DFT results

trigonal GaRbSiO4 (space group P31c) / HSE06 / computed E_gap: 5.88 eV
monoclinic AgO2F (space group P2_1) / HSE06 / computed E_gap: 1.85 eV
tetragonal SrTiPd2 intermetallic (space group P4/mmm) / r²SCAN / computed E_gap: 0.00 eV
monoclinic PuS2Br2 (space group C2/m) / HSE06 / computed E_gap: 1.39 eV